Computed values

DFT-PBEsol run on NaCl-type lanthanum monoselenide, (110) face, 12.7-Å-thick slab (remark: doubtful: it includes the strain energy of another functional's geometry) finished: surface energy = 0.99 J/m2
SevenNet-l3i5 (machine-learned potential) run on tetragonal tungsten disilicide, (110) face, 4.5-Å-thick slab finished: surface energy = 1.35 J/m2